Simulation summary

Task: estimate the r²SCAN ΔSCF result for the Te$_{\mathrm{As}}$–Be$_{\mathrm{Ga}}$ complex in zinc-blende GaAs (charge 0, atom: Be with 3 As at 2.26 Å and 1 Te at 2.51 Å, part of the defect) (remark: such values missed their lab check, which had only other elements; one k-point can split like atoms by about 0.3 eV; functionals differ on Be's initial-state shifts).
Answer: initial-state Be 1s binding-energy shift with respect to the Be_Ga defect with charge -1 0.40 eV and final-state relaxation contribution to the Be 1s BE shift (reference: Be on the Ga sublattice at charge -1) 0.05 eV